Computed values

With r²SCAN, we obtain for η-Ni₂Nb₄C a wavelength of the dip in reflectivity of 440 nm and a R at the reflectance dip of 52 %.
With r²SCAN, we obtain for Hf4RhAu (P4/mmm) a wavelength of the dip in reflectivity of 440 nm and a R at the reflectance dip of 49 %.
With r2SCAN+rVV10, we obtain for NbTe₃ (#63) a wavelength of the dip in reflectivity of 720 nm and a R at the reflectance dip of 42 %.
With r²SCAN, we obtain for CaMg4In2 (P42/mnm) a wavelength of the dip in reflectivity of 620 nm and a R at the reflectance dip of 67 %.
Calculations on L12 Pd₃Mn (#221) with r²SCAN yield a wavelength of the dip in reflectivity of 620 nm and a R at the reflectance dip of 56 %.
Calculations on W₃NbTe₆Se₂ (#25) with r2SCAN+rVV10 yield a wavelength of the dip in reflectivity of 430 nm and a R at the reflectance dip of 38 %.
Calculations on ZnV₂C (#160) with r²SCAN yield a wavelength of the dip in reflectivity of 600 nm and a R at the reflectance dip of 49 %.
Calculations on Al₂Pd₃Mg (#123) with r²SCAN yield a wavelength of the dip in reflectivity of 420 nm and a R at the reflectance dip of 29 %.
With r²SCAN, we obtain for ordered Sc₃GeTe₁.₅S₀.₅ (#12) a wavelength of the dip in reflectivity of 490 nm and a R at the reflectance dip of 35 %.
Calculations on ZnPd₃Ba₄ (#25) with r²SCAN yield a wavelength of the dip in reflectivity of 420 nm and a R at the reflectance dip of 41 %.
Calculations on D019 InTi₃ with r²SCAN yield a wavelength of the dip in reflectivity of 550 nm and a R at the reflectance dip of 49 %.
Calculations on AlCu₂S₃ (#9) with r²SCAN yield a wavelength of the dip in reflectivity of 670 nm and a R at the reflectance dip of 5 %.
Calculations on Pd₂ZrSc (#225) with r²SCAN yield a wavelength of the dip in reflectivity of 420 nm and a R at the reflectance dip of 23 %.
Calculations on Cu₃Pd₃Sc₂ (#47) with r²SCAN yield a wavelength of the dip in reflectivity of 670 nm and a R at the reflectance dip of 51 %.
Calculations on Y12Pd6Al (Im-3) with r²SCAN yield a wavelength of the dip in reflectivity of 510 nm and a R at the reflectance dip of 50 %.
Calculations on FeSc₆Ge₂ (#189) with r²SCAN yield a wavelength of the dip in reflectivity of 400 nm and a R at the reflectance dip of 38 %.